First-principles data

| Formula | System | Method | Remark | Segregation energy from a substitutional site in bulk IrAl (negative if bound) [eV] |
|---|---|---|---|---|
| substitutional Sn on the Al site at the Σ3 (112)[1-10] symmetric tilt grain boundary of CsCl-type IrAl | substitutional at the most open Al site, one solute per 0.88 nm² | r²SCAN | not checked against measurements | -1.01 |